{"compound": "tetragonal NbPd₂", "space_group": "I4/mmm", "system": "(110) slab, 11.8 Å film", "method": "r²SCAN", "surface energy σ [J/m2]": 1.8}
{"compound": "orthorhombic Sc₂Pd₂Ga", "space_group": "Immm", "system": "(001) slab, 11.5 Å film", "method": "PBEsol+D3(BJ)+SOC", "remark": "doubtful: it includes the strain energy of another functional's geometry", "surface energy σ [J/m2]": 2.0}
{"compound": "tetragonal MnCo₄", "space_group": "I4/m", "system": "(110) slab, 11.6 Å film", "method": "MEAM (force field)", "surface energy σ [J/m2]": 2.0}
{"compound": "Zr4GeSi", "space_group": "P4/mcc", "system": "(101) surface, 8.3 Å film", "method": "LDA", "remark": "doubtful: it includes the strain energy of another functional's geometry", "surface energy σ [J/m2]": 2.2}
{"compound": "tetragonal WCo₂Pt", "space_group": "I-4m2", "system": "(100) slab, 5.5 Å film", "method": "LDA", "remark": "doubtful: it includes the strain energy of another functional's geometry", "surface energy σ [J/m2]": 3.6}
{"compound": "rhombohedral MgHfN₂", "space_group": "R-3m", "system": "(10-10) slab, 5.5 Å film", "method": "LDA", "remark": "doubtful: it includes the strain energy of another functional's geometry", "surface energy σ [J/m2]": 3.7}
{"compound": "K2Li2SnTe4", "space_group": "Fmm2", "system": "(110) surface, 17.3 Å film", "method": "LDA", "remark": "doubtful: it includes the strain energy of another functional's geometry", "surface energy σ [J/m2]": 0.3}
{"compound": "Ir2ZnAl", "space_group": "Fm-3m", "system": "(110) surface, 10.6 Å film", "method": "PBEsol", "surface energy σ [J/m2]": 2.4}
{"compound": "orthorhombic Cu₅In", "space_group": "Cmmm", "system": "(100) slab, 7.6 Å film", "method": "LDA", "remark": "doubtful: it includes the strain energy of another functional's geometry", "surface energy σ [J/m2]": 1.6}
{"compound": "orthorhombic K₂S₃", "space_group": "Cmc2₁", "system": "(100) slab, 7.2 Å film", "method": "PBEsol", "surface energy σ [J/m2]": 0.3}
{"compound": "rhombohedral La₂CoAlO₆", "space_group": "R-3", "system": "(11-20) slab, 5.4 Å film", "method": "PBEsol", "remark": "doubtful", "surface energy σ [J/m2]": 1.3}
{"compound": "tetragonal Y₅GaAl₄", "space_group": "P4/mmm", "system": "(110) slab, 5.0 Å film", "method": "PBEsol", "surface energy σ [J/m2]": 1.2}
{"compound": "tetragonal Mg₄Zr₅", "space_group": "I4/mmm", "system": "(100) slab, 4.7 Å film", "method": "HSE06", "remark": "doubtful: it includes the strain energy of another functional's geometry", "surface energy σ [J/m2]": 1.5}
{"compound": "monoclinic Ba₂SbSnP", "space_group": "P2₁/m", "system": "(010) slab, 9.2 Å film", "method": "HSE06", "surface energy σ [J/m2]": 0.4}
{"compound": "hexagonal TiRh₃", "space_group": "P6₃/mmc", "system": "(10-10) slab, 9.4 Å film", "method": "PBEsol", "surface energy σ [J/m2]": 2.6}
{"compound": "Ni", "space_group": "Fm-3m", "system": "(110) surface, 6.1 Å film", "method": "r²SCAN", "remark": "doubtful: it includes the strain energy of another functional's geometry", "surface energy σ [J/m2]": 2.5, "lab value": "Ni (Fm-3m): mean surface energy = 1.73 J/m²"}